Ba3Au2Zn2As4 [P-3m1], +3% uniaxial strain along [1-100] / r²SCAN / strain energy per atom: 6.098 meV per atom / σ (uniaxial, tension positive): 2.517 GPa
orthorhombic Ag7Cu [Fmmm, No. 69] / r2SCAN+D3(BJ)-ATM / DOS near E_F (about ±0.2 eV): 0.260 states/eV per atom
SrCaGe2Se4 [P2/m], +1.2% biaxial strain in the (001) plane / r²SCAN (remark: without LO-TO splitting) / top zone-centre optical mode: 202 cm^-1
CoC2N2SeS [Cm] / N12-SX (remark: doubtful: the run may have ended in a false, metastable or unconverged electronic or spin state) / net spin moment: 0.14 μB per atom
cubic BeTe [F-43m, No. 216], -1.5% [110] uniaxial strain / GFN1-xTB (tight binding) / volume per atom: 21.2 Å³/atom
tetragonal CaS5Zn4 [I-4m2, No. 119], fixed CaZn4Se5 cell / r²SCAN (remark: without LO-TO splitting) / top zone-centre optical mode: 311 cm^-1
cubic GeN8Si5 [F-43m, No. 216], under 2 GPa pressure / PBEsol / volume per atom: 8.5 Å³/atom
tetragonal IrTa2 [I4/mmm, No. 139] / PBEsol / lowest optical phonon frequency at Γ (imaginary shown as negative): 112.4 cm^-1
tetragonal LaNSi2Ti2 [I4/mmm, No. 139] / LDA / DOS near E_F (about ±0.2 eV): 0.933 states/eV per atom
trigonal Al2Ba2Se5 [P-3m1, No. 164] / r2SCAN+D3(BJ) / lowest optical phonon frequency at Γ (imaginary shown as negative): 48.48 cm^-1
rhombohedral AsCdInTe [R3m, No. 160] / SCAN+rVV10 / calculated VBM–CBM gap: 0.00 eV
monoclinic AgBr8CuGa2 [C2, No. 5] / r2SCAN+D4 (remark: doubtful) / direction-averaged hole mass m_h (harmonic mean): 3.419 m_0